First-principles data

ordered Mg0.75Cd0.25Te0.75S0.25 [R3m] by rSCAN -> V/N 31.0 Å3/atom
Ta5Pt [Cmmm] by r2SCAN -> V/N 17.4 Å3/atom
Ti3VC2 [R-3m] by MACE-MPA-0 (machine-learned potential) -> V/N 12.6 Å3/atom
RbAgPo [P4/nmm] by PBEsol+D3(BJ)-ATM+SOC (remark: without LO-TO splitting) -> maximum zone-center phonon frequency (no LO-TO splitting) 108 cm-1
LaCuS2 [P3m1], shear strain of +1.5% between the [0001] and [1-100] directions by r2SCAN -> elastic strain energy 0.347 meV/atom, shearing stress (τ) 0.331 GPa
RbClF [I4/mmm] by PBEsol -> lowest zone-centre optic mode frequency (negative when imaginary) 45.45 cm-1, mean electronic dielectric constant ε_∞ 2.679, long-wavelength refractive index n_∞ averaged over polarisation directions 1.637, optical anisotropy Δn (n_e − n_o) 0.449
IrPtSn4 [P4/mmm], +1.6% (001) biaxial strain by LDA -> lowest zone-centre optic mode frequency (negative when imaginary) 86.93 cm-1
Sr2Ca4P3At3 [C2/m] by r2SCAN+D3(BJ) (remark: doubtful) -> electron effective mass m* 0.48 m₀
Ta2TiNi [P4mm], lattice fixed to that of Zr2TiNi by HSEsol -> theoretical band gap E_g 0.00 eV
MgTiAg4 [Cmmm] by r2SCAN -> lattice parameter a 4.811 Å, unit-cell parameter b 8.837 Å, cell parameter along the c axis 4.830 Å, volumetric mass density 8.145 g cm⁻³, mean NN distance 2.809 Å, mean nearest-neighbour (NN) distance of titanium for a coordination number of 10 2.842 Å
Ca2Rh3Pt2B4 [Fmmm], on the lattice of Ca2Rh3Co2B4 by PBEsol -> density of states within about 0.4 eV of the Fermi energy 0.252 states/eV per atom
Zn3InAlS6 [R3m], on the lattice of Zn3GaAlS6 by r2SCAN+D3(BJ) -> mean NN distance 2.302 Å, average distance from the In site to its 4 nearest neighbors 2.428 Å
La2PtPd [Fm-3m] by OFR2 -> formation energy per atom -0.92 eV atom⁻¹
Cu2HgSnS2Se2 [Fmm2] by B1WC -> theoretical band gap E_g 0.54 eV
Sb3Te2 [R-3m] by r2SCAN (remark: without LO-TO splitting) -> maximum zone-center phonon frequency (no LO-TO splitting) 174 cm-1
ZrAgGa2 [P4/mmm] by LAK -> V/N 18.5 Å3/atom